formula  case  functional  remark  result
SiH3 on Si-precovered (8.8 nm⁻²), Si-terminated C54-TiSi2(111)  supercell area of 1.36 nm²  rev-vdW-DF2  -  shortest Si_ads–Si_surf distance 2.34 Å; d(Si–H) in the adsorbate 1.49 Å
SiFI/t-MoSi2(112) (Si-terminated)  -  rev-vdW-DF2  some starts fell apart, so it may be short-lived  shortest Si_ads–Si_surf distance 2.28 Å; d_min(Si–Mo), adsorbate Si to surface Mo 2.51 Å; d(F–Si) in the adsorbate 1.62 Å; d(Si–I) in the adsorbate 2.50 Å